DFT results

With LAK on r2SCAN geometries, we obtain for a Zn atom (bonded to 4 O; 3.61 Å from the defect) at an O vacancy (charge +2; the missing O was bonded to 2 In and 1 Ga; nearest metals In at 2.1 Å, In at 2.5 Å, Ga at 2.6 Å, Ga at 3.2 Å and Zn at 3.6 Å) in amorphous InGaZnO$_{4}$ with a low mass density of 5.53 g cm⁻³ (remark: such values missed their lab check; a learned potential made the glass; includes a lasting rearrangement of the glass) a quadrupole coupling C_Q of ⁶⁷Zn of -12.8 MHz.